First-principles data

| compound | space group | system | theory | remark | result |
|---|---|---|---|---|---|
| Ag₃In₃Pb₂ | Pmm2, #25 | at 4 GPa | LAK | - | computed energy gap 0.0 eV |
| GeSSe | - | two-dimensional structure | PBEsol | - | vacuum work function 5.7 eV |
| LaRu2Ge2 | I4/mmm | +1% biaxial strain in the (110) plane | PBEsol | - | cell volume per atom 19 Å3/atom |
| CaZrO3 | P4mm | - | MACE-MPA-0 (machine-learned potential) | doubtful: it relaxed to a cell whose proportions differ from the given one's by over 8% | lowest optical phonon frequency at Γ (imaginary shown as negative) 53.99 cm^-1 |
| RuPtGeSi | P4mm, #99 | - | PBE | - | cell volume per atom 15 Å3/atom |
| BaPbO2 | R-3m | - | PBEsol | doubtful | unit-cell edge length a 3.900 angstrom |
| GeSi3C3Sn | P3m1 | - | rev-vdW-DF2 | - | E_f 0.2 eV/atom |
| AgCrS₂ | R3m, #160 | -1% uniaxial strain along [0001] | r2SCAN | - | net magnetic moment μ 0.8 Bohr magnetons per atom |